Crystal, Symmetry, Functional, Remark, Top optical phonon [cm-1]
SrYAuS₃, Cmcm, r²SCAN, has imaginary modes; without LO-TO splitting, 306
SrCaZnAsP, Cmc21, r²SCAN, without LO-TO splitting, 279